DFT results

Within r2SCAN, an O interstitial ($\mathrm{O_{i}}$) in monoclinic hafnium oxide (P2$_1$/c) (most stable geometry for each charge state) (remark: not checked against measurements) is found to have a lowest eigenvalue of the elastic dipole tensor in charge state -2, with the Fermi level at the VBM (positive for lattice expansion) of 0.8 eV, an intermediate principal component of the defect elastic dipole in charge state -2, Fermi energy at the valence-band maximum, positive for a defect that expands the host of 1.4 eV and a most positive principal value of the elastic dipole tensor for charge state -2, Fermi level pinned at the VBM (positive for an expansive defect) of 12.2 eV.
Within optB88-vdW//r2SCAN+rVV10, MoCl5 adsorbed on a full inhibitor layer of trimethoxy(propyl)silane (bound by Si(nPr)(OMe)3 + H* → SiC5H13O2* + CH4O; 2.8 per nm²) on amorphous SiO$_2$ with 4.1 OH per 100 Å² of surface (in-plane cell area 1.45 nm²) (remark: not checked against measurements; one patch of a glass that a learned potential made; the slab has a lower form) is found to have a molecular E$_{ads}$, negative for exothermic adsorption of -0.68 eV.
An O atom (bonded to 1 Ga and 2 Zn; 3.14 Å from the defect) at interstitial H (charge -1; as a hydroxyl; nearest metals Zn at 2.4 Å, Zn at 2.5 Å, Zn at 2.6 Å, In at 3.3 Å and Ga at 3.4 Å) in amorphous InGaZnO4 of low density (5.53 g/cm³) was studied in LAK on r2SCAN geometries (remark: such values missed their lab check; a learned potential made the glass; it may ionize in a larger cell; metals trap two of the electrons, and in HSE06 such forms are almost never as stable as charge +1; includes a lasting rearrangement of the glass; the sign means little, as η is near 1), where its electric quadrupole coupling constant C_Q of the O-17 nucleus equals -4.51 MHz.
Within HISS, an O-vacancy complex with 2 N in place of 2 neighboring O, near the interface between amorphous HfO$_2$ and the amorphous InGa$_3$Zn$_2$O$_8$ beneath it (depth in a-InGa$_3$Zn$_2$O$_8$ = 0.7 Å, relative to interface 1) (remark: one site in one model; a metastable level in HSE06; the glass itself may hold the carrier; the same calculation in HSE06 missed its lab check) is found to have a (-1/-2) charge transition level above the VBM of amorphous InGa$_3$Zn$_2$O$_8$ of 3.42 eV.
Within HSE06-D3(BJ)//r2SCAN+rVV10, the reaction SnH4(g) + H* → SnH3* + H2(g) (exchange with a surface group; the molecule's Sn atom gives one of its own H atoms to the leaving group, and takes the surface's) at a surface Si atom on H-terminated Si(110) (in-plane supercell area 1.25 nm²) (remark: not checked against measurements) is found to have an activation barrier from the adsorbed state of 2.08 eV, a transition-state energy relative to the separated reactants of 1.82 eV, an E$_b$,rev referenced to the adsorbed products of 2.43 eV and a maximum uphill energy along the full pathway through desorption, from any state to any later one of 2.08 eV.
Within transition-state theory on optB88-vdW//r2SCAN+rVV10, the reaction SiMe2(nBu)(NMe2) → C8H20NSi* + H* (by C-H scission; SiMe2(nBu)(NMe2) = butyl(dimethylamino)dimethylsilane) on bare Ru(0001) (1.01 nm² cell, gas at 10 Pa) (remark: r2SCAN+rVV10 missed its lab check on sticking probabilities; crowded by its periodic images) is found to have an Arrhenius activation energy of the surface reaction starting from the adsorbed state at 250 °C of 0.33 eV, a base-10 logarithm of the unimolecular rate constant from the adsorbed state in s⁻¹ at 250 °C of 9.0, a log10 of the reverse rate constant in s⁻¹ at 250 °C of 3.6 and a log10 of the reactive sticking probability at 250 °C of 0.0.
PH$_3$ on NH$_2$/OH/NH-terminated amorphous Si$_2$N$_2$O (1.7/3.4/3.4 groups per nm²) (intact molecule, surface coverage 0.85 nm^-2) was studied in r2SCAN+rVV10 (remark: one small patch, and a learned potential made the glass; the surface is metastable, as it has a lower form), where its adsorption-induced deformation energy of the surface equals 0.01 eV, its adsorbate deformation energy equals 0.00 eV, its interaction energy of the deformed adsorbate and surface equals -0.35 eV, its nonlocal correlation contribution to the adsorption energy (dispersion) equals -0.16 eV, its ΔZPE of adsorption equals 0.05 eV and its highest harmonic vibrational frequency of the adsorbate equals 2431 1/cm.
one Ti atom on a free-standing 1H-MoSe$_2$ sheet missing one complete MoSe_6 trigonal prism was studied in r2SCAN+rVV10 (remark: this method missed its lab check; the empty opening is metastable), where its E$_{ads}$ at the most favorable site, referenced to the isolated atom, positive for binding equals 7.21 eV, its energy at the most stable site relative to bulk Ti equals -2.33 eV and its energy of the most strongly bound site measured from the adatom state on the pristine sheet equals -5.23 eV.
Within PBEsol, Ruddlesden-Popper-type Sr$_4$Hf$_3$O$_{10}$ (sp. gr. P21/c, zero external stress, indexed on the ideal Ruddlesden-Popper cell, b ≥ a) (remark: the same calculation in PBEsol on the r2SCAN+rVV10 structure missed its lab check; the Ruddlesden-Popper cell can't hold tilts that may lower it) is found to have an optical dielectric constant ε$_{opt}$ (E ∥ a) of 4.28, a relative permittivity at optical frequencies for E ∥ b of 4.28 and an ε$_∞$ (E ∥ c) of 4.25.
phosphorus-doped germanium (Fd-3m) with a substitutional dopant concentration of 3.4×10²⁰ cm⁻³ (0.781 at.%) (non-SOC calculation, ordered array of neutral impurities, host at its undoped r2SCAN lattice constants, conduction band edge defined at L) was studied in r2SCAN (remark: not checked against measurements), where its E$_F$ relative to the CB edge (undoped host, rigid bands, equal number of added electrons) equals 0.291 eV and its DOS at the Fermi level in the rigid-band approximation (undoped host, same electron density) equals 1.9e+21 per eV per cm³.
Within r2SCAN, a substitutional Ni impurity at the Ga site ($\mathrm{Ni_{Ga}}$) in monoclinic gallium oxide (octahedral Ga site, charge -1, 2 unpaired electrons) is found to have a Ni displacement from the ideal lattice site of 0.04 Å.
Se on C's site in 4H-SiC (P63mc) (in its lowest form at each charge) was studied in DD-r2SCAN (remark: not checked against measurements), where its (+1/0) level relative to the valence band maximum equals 2.90 eV, its ∂(ε(+1/0) − E$_{VBM}$)/∂P equals 6 meV/GPa and its pressure derivative of the (+1/0) level depth below the conduction-band minimum equals -3 meV/GPa.
Within RPBE, interstitial O at the (101)[010] symmetric tilt grain boundary in θ-CuAl2 (1.08 solute atoms per nm²) (remark: not checked against measurements; a lower structure of the clean boundary exists) is found to have a segregation energy from the same sort of site in bulk CuAl$_2$ (negative if bound) at the most stable site of -0.51 eV.
Within r2SCAN+rVV10, the reaction SiMe3(OMe) → C4H11OSi* + H* (by C-H scission; SiMe3(OMe) = methoxytrimethylsilane) on pristine Mo(110) (in-plane cell area 1.12 nm²) is found to have a QTAIM charge of the reacting Mo atom at the transition state of 0.18 e, a QTAIM charge of the reacting C atom at the transition state of 0.24 e and a QTAIM charge of the reacting H atom at the transition state of -0.14 e.
Within r2SCAN+rVV10//rev-vdW-DF2, the elementary step HCHO* → CH$_2$* + O* on Si-terminated MoSi$_2$(10$\bar{1}$1) (hexagonal phase) (remark: the same calculation in rev-vdW-DF2 missed its lab check) is found to have an activation barrier relative to the adsorbed reactant of 1.14 eV and an apparent activation energy relative to the gas-phase reactant of -1.07 eV.
Within transition-state theory on r2SCAN+rVV10, the reaction O-H* + Mo(PhEt)2 → O-Mo(PhEt)(PhEt·H)* (Mo(PhEt)2 = bis(ethylbenzene)molybdenum) at a full inhibitor layer of bis(dimethylamino)dimethylsilane (bound by SiMe2(NMe2)2 + H* → SiC4H12N* + C2H7N; 1.8 per nm²) on amorphous Al$_2$O$_3$ with 7.2 OH per 100 Å² of surface (10 Pa gas pressure, 1.11 nm² cell) (remark: not checked against measurements; a spectator ligand has slipped on or left its metal; an unconfirmed saddle; crowded by its periodic images; one patch of a glass that a learned potential made; the product can fall back, so it assumes a further step that takes 1 s; the slab has a lower form; with estimated vibrations) is found to have a common logarithm of the net per-site reaction rate in s⁻¹ at 150 °C, competition from other reactions ignored of -30.6, a common logarithm of the net per-site reaction rate in s⁻¹ at 250 °C, competition from other reactions ignored of -27.5 and a common logarithm of the net per-site reaction rate in s⁻¹ at 350 °C, competition from other reactions ignored of -25.6.
Within rev-vdW-DF2, surface-bound Rh(CH$_3$CH(CH$_2$)CH$_3$)F$_2$ on RhAl(110) with mixed aluminum–rhodium termination is found to have a Bader net charge Q$_{ads}$ of -1.18 e, a ΔΦ$_{ads}$ at an area of 1.01 nm² per adsorbate of -0.35 eV and a highest harmonic wavenumber of the adsorbate of 3011 1/cm.
The reaction La-O + HF → La-F + H-O of one molecule with one La-O bond in amorphous LaAlO3 (at one 2.79 Å bond picked for a low transition state, with the attacked La bonded to 6 O, and the leaving O to 4 La at angles of 87°, 127° and 130° to the bond) was studied in PBE0-D3(BJ) on r2SCAN+rVV10 geometries (remark: the same calculation in r2SCAN+rVV10 missed its lab check on reaction energies; a learned potential made the glass; other bonds change too; the search is unsure in glasses with a metal; the molecule falls apart with no barrier; the attacked bond doesn't fully break), where its overall reaction energy from the free gas molecule and guest-free glass to the product (negative if downhill) equals -2.01 eV.
SiH$_2$(a) → SiH(a) + H(a) on the Si-terminated (110) face of Mo$_3$Si was studied in optB88-vdW//rev-vdW-DF2 (remark: not checked against measurements), where its ΔE$_{rxn}$ (species adsorbed separately) equals 0.29 eV.
2H-MoS2 (P63/mmc) with As on 1% of the S sites (3.7×10²⁰ cm⁻³) (bulk layered crystal, periodic array of neutral dopants, at the undoped r2SCAN+rVV10 lattice, no spin-orbit coupling) was studied in LAK on r2SCAN+rVV10 geometries (remark: not checked against measurements), where its energy of the conduction valley at K relative to the band edge (undoped host) equals 0.038 eV and its change on doping in the energy of the conduction valley at K relative to the band edge equals 0.006 eV.
Within RPBE + Boltzmann transport, hexagonal rhenium diboride (remark: the same calculation in r2SCAN missed its lab check) is found to have an EMFP at 295 K, ∥ a (ρλ product / phonon-limited resistivity) of 13.5 nm, an EMFP at 295 K, ∥ c (ρλ product / phonon-limited resistivity) of 20.8 nm, a current-weighted average electronic mean free path in the a direction at 295 K of 14.3 nm and an electron mean free path along [001], weighted by contribution to the current, at 295 K of 23.1 nm.
Within PBE0-D3(BJ)/SMD//B3LYP-D4, the solution-phase Si-Si bond oxidation of Si(OH)$_3$-SiH$_3$ (Si cluster model, oxidizer: H$_2$O$_2$, solvent: water) (1 further explicit water, etchant at 1 mol/L, multistep oxidation) (remark: this method missed its lab check) is found to have an effective activation Gibbs energy at 25 °C (maximum rise above the lowest preceding minimum, reactants included) of 106.1 kJ/mol and a base-10 logarithm of the per-bond Eyring rate in s⁻¹ at 25 °C and an etchant concentration of 1 mol L⁻¹ of -5.8.
An O atom (bonded to 4 Ga; 3.91 Å from the defect) at interstitial H (charge -1; as H on metal; nearest metals In at 1.9 Å, In at 2.0 Å, Zn at 2.8 Å, In at 2.9 Å and Ga at 3.2 Å) in non-crystalline In–Ga–Zn oxide with [In]:[Ga]:[Zn] = 1:4:1 was studied in LAK on r2SCAN geometries (remark: such values missed their lab check; a learned potential made the glass; usually not the lowest form at this charge), where its electric quadrupole coupling constant C_Q of the O-17 nucleus equals 4.10 MHz.
Within HSE06, a vacancy of S next to a vacancy of S in zinc-blende ZnS (F-43m) (in its lowest form at each charge) (remark: not checked against measurements) is found to have a (0/-2) level relative to the valence band maximum of 2.93 eV, a ∂(ε(0/-2) − E$_{VBM}$)/∂P of -34 meV/GPa and a pressure derivative of the (0/-2) level depth below the conduction-band minimum of 97 meV/GPa.
the reaction SiH$_3$F(g) → SiH$_3$(g) + F(g) was studied in CCSD(T)//ωB97X-D3(BJ) (remark: not checked against measurements), where its bond strength (BDE, 0 K) equals 6.44 eV.
the saddle point for F migration into the Al(111) surface (F areal density 2.0 × 10¹⁴ cm⁻², lowest-energy subsurface site no deeper than 2.15 Å ↔ lowest-energy site at 2.15–4.3 Å depth) was studied in rev-vdW-DF2, where its F vib. freq. (fixed host, lower of 2 modes ⊥ to path) equals 144 1/cm and its F vib. freq. (fixed host, higher of 2 modes ⊥ to path) equals 409 1/cm.
Within ωB97M-V//ωB97X-D3(BJ), the gas-phase dissociative ionization e⁻ + SiMe3(NH2) → SiMe2(NH2)⁺ + CH3 + 2 e⁻ (remark: not checked against measurements) is found to have a thermochemical onset at 0 K of 9.51 eV.
Within transition-state theory on optB88-vdW//r2SCAN+rVV10, benzaldehyde adsorbed on TiN(100) (clean surface) (10 Pa gas pressure, 1.16 nm² cell) (remark: not checked against measurements) is found to have a log10 θ$_{eq}$ of the intact molecule at 250 °C, neglecting reactions of 0.0.
Within one-shot HSE06 on r2SCAN+rVV10 orbitals and geometries, a free-standing (111) film of 2 cation layers cut from polar orthorhombic (Pca21) ZrO2 (polar axis c, bare) (remark: not checked against measurements; the k-mesh can miss a band edge) is found to have an ionization energy at the positive polar face of 7.66 eV, an E$_{vac}$ − E$_{VBM}$ at the negative polar surface of 8.02 eV, an E$_{vac}$ − E$_{CBM}$ at the positive polar face of 2.30 eV, an electron affinity χ of the negatively poled surface of 2.66 eV and a calculated bandgap energy (counting any surface states) of 5.4 eV.
Within r2SCAN+rVV10//rev-vdW-DF2, the decomposition of surface-bound SiFN(CH$_3$)$_2$ to surface-bound N(CH$_3$)$_2$ and SiF on silicon-terminated NiSi$_2$(111) (remark: not checked against measurements) is found to have a ΔE$_{rxn}$ (species adsorbed separately) of 0.48 eV.